formula	space group	case	theory	remark	result
gas-phase reaction TeH(CF3) → Te + CHF3	-	-	transition-state theory on ωB97M(2)//PBE0-D3(BJ)	not checked against measurements; the products need a change of spin	log10 of the high-pressure rate constant in s⁻¹ (200 °C) -9.8; log10 of the high-pressure rate constant in s⁻¹ (300 °C) -5.8; log10 of the high-pressure rate constant in s⁻¹ (400 °C) -3.0
orthorhombic Sb2Se3	Pnma	substitutional Ge impurity at the Sb site (GeSb), substitutional on Wyckoff letter c (multiplicity 4), selenium coordination number 6, mean neighbour distance 2.95 Å	DFT-HSE06	not checked against measurements	highest stable charge 3 e; lowest stable charge -1 e
gas-phase dissociative electron attachment e⁻ + Si(NEt2)(OMe)2 → Si(NEt2)(OMe) + OCH3⁻	-	-	r²SCAN-D4//ωB97X-D3(BJ)	not checked against measurements	thermochemical threshold energy at 0 K 1.42 eV
α-Al2O3	R-3c	Mo interstitial (Mo_i), lowest-energy configuration for each charge state	DFT-HSE06	not checked against measurements	relaxation volume (charge +2, Fermi level at the valence band top) 19.4 Å³; relaxation volume (charge +2, Fermi level at the conduction band bottom) 35.8 Å³
1T-PtSe2 monolayer, free-standing, with one top-side Se point vacancy and one Ir atom	-	at its adsorption site for approach from above	r²SCAN+rVV10	this method missed its lab check	height above the sheet's mid-plane 1.30 Å
BN	F-43m	vacancy of N, charge +2, spin 1/2, about Td symmetry, nucleus: B with 3 N at 1.49 Å, with the most spin, mean of 4 alike	DFT-HSE06	-	quadrupole coupling eQVzz/h of ¹¹B 3.65 MHz; field-gradient asymmetry η 0.00; net spin on the atom (in its Voronoi cell) 0.176 electrons; net s spin on the atom (in its PAW sphere) 0.005 electrons; net p spin on the atom (in its PAW sphere) 0.066 electrons
V_O+2H complex in a-InGaZnO (In:Ga:Zn = 3:2:1)	-	8 sampled electron trap sites, EF at the CBM	HSE06 (relaxed in HSE06)	a learned potential made the glass; not checked against measurements	share of sites whose stable charge is +2 100 %
gaseous SnMe3(OPh)	-	name: trimethyl(phenoxo)tin	ωB97X-D3(BJ)	-	zero-point energy 5.554 eV
adsorbate-free Mo(110) surface	-	ordered monolayer of the phosphonic acid C10H6F17O3P (R-PO(OH)2 → RPO3* + H2, R = 1H,1H,2H,2H-perfluorodecyl)	optB88-vdW on rev-vdW-DF2 geometries	this kind of calculation missed its lab check	packing density with the lowest energy per molecule (out of 2.38, 2.86 and 3.58) 3.58 molecules/nm²
amorphous SiO2 slab bearing 4.1 OH per square nanometer of surface	-	band of the Si-O stretch of O bonded to Mo and Si (mixed with the symmetric Mo-O stretch of O bonded to Mo and Si; one mode per cell) at the reacting site after the step O-H* + O-MoCl4* → (O)2MoCl3* + HCl (earlier: MoCl5 binds at O-H and loses Cl as HCl), slab model with a cell area of 1.5 nm²	r²SCAN+rVV10	one small patch, and a learned potential made the glass; the product may have lower forms	mean length of the stretching bonds 1.643 Å; Cartesian force constant between the bond's two atoms (along the bond) 18.8 eV/Å²; share of the named motion in the band 33 %
TiF4 + SiH2Cl2 → TiHF3 + SiHCl2F (gas-phase ligand exchange)	-	-	CCSD(T)//ωB97X-D3(BJ)	not checked against measurements	reaction enthalpy at 298 K 48.8 kJ/mol
aqueous cleavage of the Si-O bond of Si(OSi(OH)3)(OH)2-OSi(OH)3 (a cluster model of SiO2) by HF2⁻	-	associative pathway, 3 additional explicit waters, etchant concentration 1 mol/L	B3LYP-D4/C-PCM	this method missed its lab check	Gibbs energy rise at 25 °C (between the two points that set ωB97M-V's barrier) 56.5 kJ/mol